DFT results

With HISS, we obtain for trigonal MnLaSbO<sub>6</sub> (space group P312, #149) (-1% (0001) biaxial strain) a maximum site-projected spin moment of 2.788 Bohr magnetons.

Calculations on hexagonal Nb<sub>3</sub>GeO<sub>6</sub> (space group P6<sub>3</sub>22, #182) (+0.8% (0001) biaxial strain) with DFT (r2SCAN) yield a V/N of 13.4 Å³/atom.

With DFT (LDA), we obtain for orthorhombic IrF<sub>4</sub> (iridium tetrafluoride) (space group Fdd2, #43) (remark: doubtful: the smearing may have much effect on the result) a net magnetization of 0.21 μ_B/atom.

Calculations on orthorhombic Ni<sub>4</sub>PtCo<sub>2</sub>Fe (space group Pmmm, #47) with r²SCAN+rVV10 (remark: doubtful: it includes the strain energy of another functional's geometry) yield a formation energy per atom of -0.09 eV atom⁻¹.

Calculations on tetragonal AuRbCs<sub>4</sub>O<sub>2</sub>Se (space group P4/mmm, #123) with HSEsol yield a calculated bandgap of 2.29 eV.

Calculations on In5SbAs4 (space group I4/mmm) with DFT (PBEsol) yield a V/N of 23.6 Å³/atom.

With GW (G0W0@PBE), we obtain for monoclinic Si (silicon) (space group C2/m, #12) (+1.2% (010) biaxial strain) a calculated bandgap of 0.93 eV. Measurements on unstrained Si (diamond structure, Fd-3m) find a band gap of 1.12 eV.

With PET-OMat-S (machine-learned potential), we obtain for hexagonal Ni<sub>4</sub>AuSr (space group P-6m2, #187) a Hill-averaged shear modulus G<sub>H</sub> of 48.56 GPa, an E<sub>VRH</sub> of 126.7 GPa, a stiffness matrix element C11 of 151.0 GPa, a stiffness matrix element C12 of 68.35 GPa, a stiffness matrix element C13 of 84.92 GPa and a stiffness matrix element C33 of 210.8 GPa.

With DFT (PBEsol), we obtain for perovskite LuGaO3 (space group Pnma) an energy difference ΔE with respect to the C2/m phase of -112.0 meV per atom.

Calculations on LaRuVSi2 (space group I-4m2) with DFT (r2SCAN) yield a formation energy per atom of -0.70 eV atom⁻¹.

With r²SCAN+D3(BJ), we obtain for trigonal ordered GaSe<sub>0.625</sub>S<sub>0.375</sub> (space group P3m1, #156) (1 GPa) a V/N of 22.7 Å³/atom.

Calculations on triclinic C<sub>10</sub>H<sub>14</sub>MgN<sub>4</sub>O<sub>8</sub> (space group P-1, #2) with r²SCAN+rVV10 (remark: doubtful) yield an electron effective mass of 2.97 m₀.